Simulation summary

CrIrF₆ (R-3, rhombohedral) by r²SCAN+U => Ir-site Vzz -1.46 ×10²¹ V/m², η of the EFG at Ir 0.00
VNi₃Al₂ (P4/mmm, tetragonal) by DFT-r2SCAN => Néel temperature TN 137 K, spin-wave velocity along the fastest direction 2.0 km s⁻¹
Lu3Si5 on ZnO(10-10) by DFT-r2SCAN => interfacial energy -3.70 J/m2
bismuth scandate (BiScO₃) (C2/c, monoclinic), Bi(Sc) defect, 4c site (0.25, 0.25, 0), most favorable growth conditions for this defect by r²SCAN with HSE06 band edges (remark: further charges may be stable) => defect formation energy ΔHD,q (q = +1, EF = EV) -0.34 eV, defect formation energy ΔHD,q (q = 0, EF = EV) 1.24 eV
KAuZrS₃ (P2₁/m, monoclinic), 197Au Mössbauer resonance by DFT-r2SCAN => ΔEQ(Au) 2.55 mm/s, Au-site Vzz 24.0 ×10²¹ V/m², η of the EFG at Au 0.12
NiV(PO₄)₂ (P2₁/m, monoclinic) by r²SCAN+U => Ni a-axis RMS displacement at 298 K 0.072 Å, square root of the b-axis mean-square displacement of Ni at 298 K 0.075 Å, square root of the c-axis mean-square displacement (MSD) of Ni at 298 K 0.070 Å, V a-axis RMS displacement at 298 K 0.062 Å, square root of the b-axis mean-square displacement of V at 298 K 0.067 Å, square root of the c-axis mean-square displacement (MSD) of V at 298 K 0.062 Å
Pt3AuB (C2/m) by DFT-r2SCAN => magnitude of the B quadrupole coupling constant 0.360 MHz, position of the highest-frequency peak in the boron NQR spectrum 0.183 MHz
BiClTe on GaSe by r²SCAN+rVV10 => interface dipole (ID) 0.019 eV